Computed values

We ran LAK + Landauer transport on CsCl-type IrAl(110) on both sides of 7 atomic planes of N-terminated rock-salt TaN(111) (bottom layer first, near-coincidence cell with 8, 12 and 8 surface unit cells, strain no more than 3.2%, twist angles between neighbouring crystals' close-packed directions θ1 = 7°, θ2 = 7°) (remark: the same calculation in r2SCAN missed its lab check on sharp joins of pure metals; an idealized interface; a layer is distorted or partly rebuilt; a lower structure may exist) and found that its resistance-area product is 22.2 fΩ m², its electron reflection coefficient R (mean) is 85.6 % and its Landauer conductance per unit area is 0.03856 ×10¹⁵ S/m².
We ran r²SCAN + Landauer transport on the (11-25)[1-100] STGB in hcp Ti (remark: this method missed its lab check; a lower structure may exist; may depend on the cell's size; its magnetic state is unsure) and found that its resistance-area product is 3.93 fΩ m², its electron reflection coefficient R (mean) is 72.4 % and its Landauer conductance per unit area is 0.1841 ×10¹⁵ S/m².
When the Σ3 (22-1)/(001)[1-10] asymmetric tilt grain boundary in fluorite CoSi2 is calculated with LAK + Landauer transport (remark: the same calculation in r2SCAN missed its lab check on pure metals' clean boundaries; a lower structure may exist), the resistance-area product is 2.91 fΩ m², the average probability that an electron coming from the (22-1) grain is reflected is 70.3 %, the average probability that an electron coming from the (001) grain is reflected is 69.3 % and the Landauer conductance per unit area is 0.2398 ×10¹⁵ S/m².
When the Σ3 asymmetric tilt grain boundary in face-centred cubic aluminum that joins an (55-1) plane to an (117) plane about the [1-10] tilt axis is calculated with PBEsol + Landauer transport (remark: the same calculation in r2SCAN missed its lab check), the resistance-area product is 0.222 fΩ m², the average probability that an electron coming from the (55-1) grain is reflected is 23.2 %, the average probability that an electron coming from the (117) grain is reflected is 26.6 % and the Landauer conductance per unit area is 1.120 ×10¹⁵ S/m².
When the L1_2 Al3Sc(111) homojunction at an interfacial Cl coverage of 3.5 atoms nm⁻² (sequence from the lowest layer up, close-packed rows parallel, top and bottom leads aligned) is calculated with PBEsol + Landauer transport (remark: the same calculation in r2SCAN missed its lab check on sharp joins of pure metals; an idealized interface), the resistance-area product is 1.50 fΩ m², the electron reflection coefficient R (mean) is 44.8 % and the Landauer conductance per unit area is 0.2987 ×10¹⁵ S/m².
When the Σ5(210)[001] STGB in fcc Ir is calculated with PBEsol+SOC + Landauer transport (remark: the same calculation in r2SCAN missed its lab check), the resistance-area product is 0.498 fΩ m², the electron reflection coefficient R (mean) is 49.4 % and the Landauer conductance per unit area is 0.9911 ×10¹⁵ S/m².
When the Σ17 (334)[1-10] symmetric tilt grain boundary in CsCl-type NiAl is calculated with r²SCAN + Landauer transport (remark: this method missed its lab check on pure metals' clean boundaries), the resistance-area product is 0.601 fΩ m², the electron reflection coefficient R (mean) is 39.2 % and the Landauer conductance per unit area is 0.6525 ×10¹⁵ S/m².
We ran PBEsol + Landauer transport on the asymmetric tilt GB with tilt axis [110], misorientation angle 12.7° and boundary planes (-6 6 7) and (-7 7 5) in CsCl-type RuAl (remark: the same calculation in r2SCAN missed its lab check on pure metals' clean boundaries; a form of nearly equal energy has another resistance; may not be converged) and found that its resistance-area product is 0.686 fΩ m², its average probability that an electron coming from the (-6 6 7) grain is reflected is 48.8 %, its average probability that an electron coming from the (-7 7 5) grain is reflected is 48.6 % and its Landauer conductance per unit area is 0.7097 ×10¹⁵ S/m².
We ran LAK + Landauer transport on the Al(111) (fcc)/IrAl(110) (CsCl-type) contact (bottom-up layer order, 13:7 surface-cell ratio, up to 1.1% applied strain, close-packed rows parallel) (remark: the same calculation in r2SCAN missed its lab check on sharp joins of pure metals; an idealized interface) and found that its resistance-area product is 4.87 fΩ m², its electron reflection coefficient R (mean), bottom Al side incidence is 89.7 %, its mean electron reflection probability for incidence from the upper IrAl is 47.9 % and its Landauer conductance per unit area is 0.1413 ×10¹⁵ S/m².
When the bcc Mo(110)/Mo(110) interface with 7.1 × 10¹⁴ N atoms/cm² between the two sides (stacking from bottom to top, close-packed rows parallel) is calculated with PBEsol + Landauer transport (remark: the same calculation in r2SCAN missed its lab check on sharp joins of pure metals; an idealized interface), the resistance-area product is 0.825 fΩ m², the electron reflection coefficient R (mean) is 49.6 % and the Landauer conductance per unit area is 0.6016 ×10¹⁵ S/m².
When the Rh-rich antiphase boundary on (1 1 1) with displacement vector 1/2[1 -1 1] in CsCl-type RhAl is calculated with LAK + Landauer transport (remark: the same calculation in r2SCAN missed its lab check on pure metals' clean boundaries; may not be converged), the resistance-area product is 1.45 fΩ m², the electron reflection coefficient R (mean) is 37.1 % and the Landauer conductance per unit area is 0.2553 ×10¹⁵ S/m².
When the 56° (-7 -3 2)/(-3 -1 6) asymmetric grain boundary in θ-CuAl2 is calculated with r²SCAN + Landauer transport (remark: this method missed its lab check on pure metals' clean boundaries), the resistance-area product is 0.884 fΩ m², the average probability that an electron coming from the (-7 -3 2) grain is reflected is 43.7 %, the average probability that an electron coming from the (-3 -1 6) grain is reflected is 49.0 % and the Landauer conductance per unit area is 0.5243 ×10¹⁵ S/m².
We ran LAK + Landauer transport on the (10-12)[1-210] STGB in hcp Ru (remark: the same calculation in r2SCAN missed its lab check) and found that its resistance-area product is 0.550 fΩ m², its electron reflection coefficient R (mean) is 49.0 % and its Landauer conductance per unit area is 0.8918 ×10¹⁵ S/m².
When the Σ21 (4-21)[11-2] symmetric tilt grain boundary in fcc Rh is calculated with LAK + Landauer transport (remark: the same calculation in r2SCAN missed its lab check), the resistance-area product is 0.305 fΩ m², the electron reflection coefficient R (mean) is 41.9 % and the Landauer conductance per unit area is 1.374 ×10¹⁵ S/m².
We ran r²SCAN + Landauer transport on the bcc W(110)/W(110) interface with 12.3 × 10¹⁴ Si atoms/cm² between the two sides (stacking from bottom to top, close-packed rows parallel) (remark: this method missed its lab check on sharp joins of pure metals; an idealized interface) and found that its resistance-area product is 1.76 fΩ m², its electron reflection coefficient R (mean) is 58.5 % and its Landauer conductance per unit area is 0.3323 ×10¹⁵ S/m².
We ran PBEsol+SOC + Landauer transport on the fcc Cu(111) / C11b WSi2(110) junction (listed from the bottom up, matched at 3:1 surface cells, strained by up to 1.9%, close-packed rows parallel) (remark: the same calculation in r2SCAN missed its lab check on sharp joins of pure metals; an idealized interface; sensitive to the cell, as the crystal has few channels) and found that its resistance-area product is 11.1 fΩ m², its electron reflection coefficient R (mean), bottom Cu side incidence is 94.1 %, its mean electron reflection probability for incidence from the upper WSi2 is 52.2 % and its Landauer conductance per unit area is 0.06612 ×10¹⁵ S/m².
We ran PBEsol + Landauer transport on the fcc Ir(111) / 2 atomic planes of hcp Ti(0001) / fcc Ir(111) junction (listed from the bottom up, matched at 16:13:16 surface cells, strained by up to 1.8%, each crystal's close-packed rows turned from the last one's by 14° then 14°, the two leads aligned) (remark: the same calculation in r2SCAN missed its lab check on sharp joins of pure metals; an idealized interface; a layer is distorted or partly rebuilt; its magnetic state is unsure; a lower structure may exist) and found that its resistance-area product is 1.64 fΩ m², its electron reflection coefficient R (mean) is 75.9 % and its Landauer conductance per unit area is 0.4633 ×10¹⁵ S/m².
When the hcp Ru(0001) / ~7 Å melt-quenched RuO2 / hcp Ru(0001) junction (averaged over 3 small configurations, listed bottom upward, close-packed rows parallel) is calculated with r²SCAN + Landauer transport (remark: this method missed its lab check on sharp joins of pure metals; a learned potential made the glass; the film has reacted with the leads), the resistance-area product is 3.32 fΩ m².
When the fcc Cu(111) / Si-terminated fluorite CoSi2(111) junction (from bottom to top, interface supercell of 7:3 surface cells, strain no more than 1.4%, close-packed rows 11° off those of the crystal before) is calculated with LAK + Landauer transport (remark: the same calculation in r2SCAN missed its lab check on sharp joins of pure metals; an idealized interface), the resistance-area product is 1.85 fΩ m², the electron reflection coefficient R (mean), bottom Cu side incidence is 69.4 %, the mean electron reflection probability for incidence from the upper CoSi2 is 57.3 % and the Landauer conductance per unit area is 0.3427 ×10¹⁵ S/m².
We ran LAK + Landauer transport on the superlattice extrinsic stacking fault on (1 1 1) with displacement vector 1/3[-1 -1 2] on each of two planes in L12 Al3Li (remark: the same calculation in r2SCAN missed its lab check on pure metals' clean boundaries) and found that its resistance-area product is 0.487 fΩ m², its electron reflection coefficient R (mean) is 30.0 % and its Landauer conductance per unit area is 0.6159 ×10¹⁵ S/m².
When the Σ33 (714)[11-2] symmetric tilt grain boundary in CsCl-type IrAl is calculated with r²SCAN + Landauer transport (remark: this method missed its lab check on pure metals' clean boundaries; may not be converged), the resistance-area product is 7.55 fΩ m², the electron reflection coefficient R (mean) is 70.1 % and the Landauer conductance per unit area is 0.09296 ×10¹⁵ S/m².
When the bcc W(110) / C11b WSi2(110) junction (listed from the bottom up, matched at 10:4 surface cells, strained by up to 0.5%, each crystal's close-packed rows turned from the last one's by 5°) is calculated with LAK + Landauer transport (remark: the same calculation in r2SCAN missed its lab check on sharp joins of pure metals; an idealized interface; sensitive to the cell, as the crystal has few channels), the resistance-area product is 11.2 fΩ m², the electron reflection coefficient R (mean), bottom W side incidence is 90.9 %, the mean electron reflection probability for incidence from the upper WSi2 is 50.9 % and the Landauer conductance per unit area is 0.06340 ×10¹⁵ S/m².
When the Σ17 (334)[1-10] symmetric tilt grain boundary in bcc Nb is calculated with PBEsol + Landauer transport (remark: the same calculation in r2SCAN missed its lab check), the resistance-area product is 0.512 fΩ m², the electron reflection coefficient R (mean) is 49.3 % and the Landauer conductance per unit area is 0.9619 ×10¹⁵ S/m².
When the asymmetric 59° grain boundary (-3 1 7)/(0 0 -1) in MnP-type NiSi is calculated with LAK + Landauer transport (remark: the same calculation in r2SCAN missed its lab check on pure metals' clean boundaries; a lower structure may exist), the resistance-area product is 2.93 fΩ m², the average probability that an electron coming from the (-3 1 7) grain is reflected is 63.1 %, the average probability that an electron coming from the (0 0 -1) grain is reflected is 58.8 % and the Landauer conductance per unit area is 0.2083 ×10¹⁵ S/m².
When the fcc Cu(111) / about 10 Å of melt-quenched Ta2ON / fcc Cu(111) junction (the lowest in energy of 3 small samples, listed from the bottom up, close-packed rows parallel, the two leads twinned) is calculated with LAK + Landauer transport (remark: the same calculation in r2SCAN missed its lab check on sharp joins of pure metals; a learned potential made the glass), the resistance-area product is 4.93 fΩ m², the electron reflection coefficient R (mean) is 84.6 % and the Landauer conductance per unit area is 0.1715 ×10¹⁵ S/m².
We ran PBEsol + Landauer transport on the C54 TiSi2(001) / one sheet of graphene / bcc Mo(110) junction (listed from the bottom up, matched at 7:28:21 surface cells, strained by up to 2.9%, each crystal's close-packed rows turned from the last one's by 7° then 4°, with a the shortest axis and c the longest, taking the sheet's zigzag rows) (remark: the same calculation in r2SCAN missed its lab check on sharp joins of pure metals; an idealized interface) and found that its resistance-area product is 4.30 fΩ m², its mean electron reflectivity (incidence from the lower TiSi2) is 66.1 %, its mean electron reflection probability for incidence from the upper Mo is 85.7 % and its Landauer conductance per unit area is 0.1763 ×10¹⁵ S/m².
We ran LAK + Landauer transport on the Σ3 (441)/(225)[1-10] asymmetric tilt grain boundary in rock-salt TiN (remark: the same calculation in r2SCAN missed its lab check on pure metals' clean boundaries) and found that its resistance-area product is 1.14 fΩ m², its average probability that an electron coming from the (441) grain is reflected is 59.5 %, its average probability that an electron coming from the (225) grain is reflected is 58.8 % and its Landauer conductance per unit area is 0.5196 ×10¹⁵ S/m².
When the interface between two Si-terminated fluorite NiSi2(111) slabs with 8 interfacial Cl atoms per nm² (sequence from the lowest layer up, close-packed rows parallel, top and bottom leads aligned) is calculated with LAK + Landauer transport (remark: the same calculation in r2SCAN missed its lab check on sharp joins of pure metals; an idealized interface), the resistance-area product is 55.8 fΩ m², the electron reflection coefficient R (mean) is 96.9 % and the Landauer conductance per unit area is 0.01735 ×10¹⁵ S/m².
When the Ir2Si-terminated MnP-type IrSi(101) / 4 atomic planes of hcp Ru(0001) / Ir2Si-terminated MnP-type IrSi(101) junction (in bottom-up order, commensurate supercell of 3:12:3 surface cells, at most 2.8% strain, no twist between close-packed rows, electrodes mutually aligned) is calculated with PBEsol+SOC + Landauer transport (remark: the same calculation in r2SCAN missed its lab check on sharp joins of pure metals; an idealized interface; may not be converged; a lower structure may exist), the resistance-area product is 10.2 fΩ m², the electron reflection coefficient R (mean) is 69.8 % and the Landauer conductance per unit area is 0.06876 ×10¹⁵ S/m².
When the CsCl-type RuAl(110) / Si-terminated fluorite NiSi2(111) junction (listed from the bottom up, strained by up to 1.4%, each crystal's close-packed rows turned from the last one's by 9°) is calculated with LAK + Landauer transport (remark: the same calculation in r2SCAN missed its lab check on sharp joins of pure metals; an idealized interface), the resistance-area product is 3.60 fΩ m², the mean electron reflectivity (incidence from the lower RuAl) is 85.0 %, the mean electron reflection probability for incidence from the upper NiSi2 is 62.4 % and the Landauer conductance per unit area is 0.2050 ×10¹⁵ S/m².
We ran r²SCAN + Landauer transport on the [010]-tilt symmetric (105) grain boundary in WSi2 (C11b structure) (remark: this method missed its lab check on pure metals' clean boundaries; sensitive to the cell, as the crystal has few channels; may not be converged) and found that its resistance-area product is 7.77 fΩ m², its electron reflection coefficient R (mean) is 54.4 % and its Landauer conductance per unit area is 0.06997 ×10¹⁵ S/m².
When the asymmetric 40.5° grain boundary (5 -14 3)/(-5 -13 6) (Σ23) in CsCl-type OsAl is calculated with PBEsol+SOC + Landauer transport (remark: the same calculation in r2SCAN missed its lab check on pure metals' clean boundaries; a lower structure may exist; a form of nearly equal energy has another resistance), the resistance-area product is 1.43 fΩ m², the average probability that an electron coming from the (5 -14 3) grain is reflected is 63.7 %, the average probability that an electron coming from the (-5 -13 6) grain is reflected is 64.0 % and the Landauer conductance per unit area is 0.4455 ×10¹⁵ S/m².